Calculated properties

According to PET-OMat-S (machine-learned potential), Li6Sb2SeS5 (No. 1) has a K0 of 20 GPa.
At the GFN1-xTB (tight binding) level, TaMo3S6Se2 (No. 6) shows a K0 of 53 GPa.